First-principles data

DFT-PBEsol run on AlYO3 [P21/m] finished: enthalpy of formation = -3.39 eV/atom; vs measured: AlYO3 (perovskite, Pnma): formation enthalpy = -1813.4 kJ/mol (298 K)